compound; space group; case; method; remark; result
hexagonal MoP; -; -; AM05; -; DOS within ~0.4 eV of E_F 0.415 states/eV per atom
PtCuTe4 (platinum copper telluride); P2/m; -; LDA; -; DOS within ~0.4 eV of E_F 0.495 states/eV per atom
MgHfAs2; C2/m; -; optB88-vdW; -; DOS within ~0.4 eV of E_F 0.195 states/eV per atom
TaMoRu2Au2; Amm2; -; r²SCAN+SOC; -; DOS within ~0.4 eV of E_F 0.616 states/eV per atom
YCo2Ge2 (yttrium cobalt germanide); Fmmm; -; LDA; -; DOS within ~0.4 eV of E_F 0.703 states/eV per atom
intermetallic Y3Ru2In; P4/mmm; -; HISS; -; DOS within ~0.4 eV of E_F 0.379 states/eV per atom
Ti4Si3GeTe4; I-42m; -; GGA-PBEsol; doubtful: the average over energy may be far from the value at the Fermi level itself, and can even change the other way; DOS within ~0.4 eV of E_F 0.337 states/eV per atom
CdSe (cadmium selenide); Fm-3m; -; GGA-PBEsol; -; "DOS within ~0.4 eV of E_F 0.375 states/eV per atom; highest Gamma-point phonon wavenumber of the calculated cell 159.2 1/cm"
La4Ga2Si5Ge; C2; -; HSE06; -; "DOS within ~0.4 eV of E_F 0.315 states/eV per atom; alloy formation enthalpy from the Imm2 parent compounds La2GaSi3 and La2GaGe3 0.905 meV/atom"
intermetallic K2SrLa3Ca6; I4mm; -; r²SCAN; -; "DOS within ~0.4 eV of E_F 1.264 states/eV per atom; highest Gamma-point phonon wavenumber of the calculated cell 160.5 1/cm"
intermetallic Ca3YPt4Cd2; C2; -; GGA-PBEsol; -; "DOS within ~0.4 eV of E_F 0.441 states/eV per atom; Hill shear modulus 32.97 GPa; VRH-averaged elastic modulus E 88.08 GPa; highest Gamma-point phonon wavenumber of the calculated cell 227.2 1/cm; alloy formation enthalpy from the Immm parent compounds Ca2Pt2Cd and Y2Pt2Cd -1.582 meV/atom; Voigt-Reuss-Hill Poisson ratio ν_VRH 0.336"
Ir4NiPd3Si4 (iridium nickel palladium silicide); I-42m; -; GGA-PBEsol; -; "DOS within ~0.4 eV of E_F 0.666 states/eV per atom; Hill shear modulus 52.97 GPa; VRH-averaged elastic modulus E 147.2 GPa; C11 316.3 GPa; C12 132.9 GPa; C13 187.5 GPa"
Hf4S5Te3; Pm; [100] axis strained by +1.6%, remaining dimensions unchanged; rVV10; -; "DOS within ~0.4 eV of E_F 0.171 states/eV per atom; strain energy per atom 2.146 meV/atom; uniaxial stress (tension positive) 1.608 GPa"
Cd5Sn3Se8; R-3m; +3% biaxial strain in the (0001) plane, other dimensions held; optPBE-vdW; -; "DOS within ~0.4 eV of E_F 0.173 states/eV per atom; strain energy per atom 15.58 meV/atom; half-trace of the in-plane stress tensor (compression negative) 3.213 GPa"
TiNbSe (titanium niobium selenide); P4/nmm; -; vdW-DF3-opt2; -; DOS within ~0.4 eV of E_F 0.681 states/eV per atom
intermetallic IrRu3; Imm2; -; HSEsol+SOC; -; "DOS within ~0.4 eV of E_F 0.628 states/eV per atom; alloy formation energy referenced to the P63/mmc phases of ruthenium and iridium -74.38 meV/atom"
intermetallic RhPt5; P2/m; -; HISS; -; DOS within ~0.4 eV of E_F 1.029 states/eV per atom
intermetallic Cd2InBi; P4/mmm; -; GGA-PBEsol; -; "DOS within ~0.4 eV of E_F 0.457 states/eV per atom; highest Gamma-point phonon wavenumber of the calculated cell 108.8 1/cm"
MgAgF4 (magnesium silver fluoride); P2_1/c; -; LDA; -; DOS within ~0.4 eV of E_F 0.350 states/eV per atom
Al5N4P; Imm2; -; r²SCAN+SOC; -; DOS within ~0.4 eV of E_F 0.038 states/eV per atom
Ti2SiGe; Pm; -; AM05; -; DOS within ~0.4 eV of E_F 0.495 states/eV per atom
BaSrCd4Ag2Zn2; Amm2; -; r²SCAN; -; "DOS within ~0.4 eV of E_F 0.542 states/eV per atom; Hill shear modulus 15.37 GPa; VRH-averaged elastic modulus E 41.60 GPa; highest Gamma-point phonon wavenumber of the calculated cell 170.8 1/cm; alloy formation enthalpy from the I4mm parent compounds BaCd2AgZn and SrCd2AgZn 1.553 meV/atom; Voigt-Reuss-Hill Poisson ratio ν_VRH 0.353"
In5N2PSbAs; Cm; -; GGA-PBEsol; -; "DOS within ~0.4 eV of E_F 0.146 states/eV per atom; alloy formation enthalpy from the Cm parent compounds In5N2PAs2 and In5N2PSb2 -1.304 meV/atom"
intermetallic PtRhCu10; C2/m; -; GGA-PBEsol; -; "DOS within ~0.4 eV of E_F 0.444 states/eV per atom; Hill shear modulus 57.95 GPa; VRH-averaged elastic modulus E 157.6 GPa; highest Gamma-point phonon wavenumber of the calculated cell 266.0 1/cm; alloy formation enthalpy from the Cmmm parent compounds RhCu5 and PtCu5 1.758 meV/atom; Voigt-Reuss-Hill Poisson ratio ν_VRH 0.359"
CuSe; C2/m; -; optB88-vdW; -; "DOS within ~0.4 eV of E_F 0.420 states/eV per atom; highest Gamma-point phonon wavenumber of the calculated cell 237.4 1/cm"
ZrTiSi2 (zirconium titanium silicide); Pmc2_1; -; r²SCAN; -; DOS within ~0.4 eV of E_F 0.348 states/eV per atom
KAgN2S6; R3m; -; HSE06; -; DOS within ~0.4 eV of E_F 0.197 states/eV per atom
HfIn3N4; Pm-3m; -; r²SCAN; -; "DOS within ~0.4 eV of E_F 0.254 states/eV per atom; highest Gamma-point phonon wavenumber of the calculated cell 479.1 1/cm; alloy formation enthalpy from the Fm-3m parent compounds HfN and InN 151.9 meV/atom"
Ca3LaFe4C4 (calcium lanthanum iron carbide); I4mm; (100)-plane biaxial strain: -1%; MS-B86bl; -; DOS within ~0.4 eV of E_F 0.732 states/eV per atom
Mn3CdTe4 (manganese cadmium telluride); P-43m; -; GGA-PBEsol; not the ground state; "DOS within ~0.4 eV of E_F 0.519 states/eV per atom; spin polarization P close to the Fermi level -76.71 %; Hill shear modulus 11.13 GPa; VRH-averaged elastic modulus E 30.66 GPa; highest Gamma-point phonon wavenumber of the calculated cell 190.6 1/cm; largest on-site spin moment 4.414 Bohr magnetons"
HfMoSn2S8 (hafnium molybdenum tin sulfide); C2/m; (010)-plane biaxial strain: +1.5%; TM; -; "DOS within ~0.4 eV of E_F 0.453 states/eV per atom; strain energy per atom 2.240 meV/atom; half-trace of the in-plane stress tensor (compression negative) 1.366 GPa"
intermetallic Mg3Cu6AlGa2; C2/m; -; r²SCAN; -; "DOS within ~0.4 eV of E_F 0.238 states/eV per atom; highest Gamma-point phonon wavenumber of the calculated cell 333.3 1/cm; alloy formation enthalpy from the P4/mmm parent compounds MgCu2Ga and MgCu2Al 5.181 meV/atom"